DFT results

1. SrMg3O4 [No. 65]: hybrid DFT (HSE06) theoretical smallest direct gap 4.821 eV
2. InAlO3 [No. 12]: HSE06+D3(BJ) theoretical smallest direct gap 3.818 eV, hole mass (harmonic mean over directions) 2.340 m_e, shear modulus (Hill average) 53.66 GPa, Young's modulus (Hill average) 144.2 GPa, Poisson's ratio (Hill average) 0.344
3. RbCaH2F [No. 123]: DFT (PBEsol) theoretical smallest direct gap 2.823 eV
4. Ga4BAs5 [No. 119], -1% uniaxial strain along [100]: optB88-vdW theoretical smallest direct gap 0.374 eV
5. Ca2Ti2SnSiO10 [C2], +0.75% biaxial strain in the (010) plane: rev-vdW-DF2 theoretical smallest direct gap 2.816 eV
6. KNaBa2Br6 [R3], +0.75% biaxial strain in the (0001) plane: optPBE-vdW theoretical smallest direct gap 4.364 eV
7. KAuCl2 [No. 166]: DFT (LDA) theoretical smallest direct gap 3.867 eV
8. B5As2Sb3 [Imm2]: DFT (PBEsol) theoretical smallest direct gap 0.683 eV